First-principles data

ordered Na0.25Li0.75CuS (space group No. 12) by HSE12s (remark: doubtful: this method may have relaxed the cell to another structure than the given one) -> atomic volume 15.2 Å3/atom
V2TaWGe8 (space group No. 2) by optB88-vdW -> near-Fermi-level density of states (DOS, window half-width ≈ 0.4 eV) 0.416 states/eV per atom, enthalpy of mixing ΔH_mix from the C2/m end members VTaGe4 and VWGe4 -1.252 meV atom⁻¹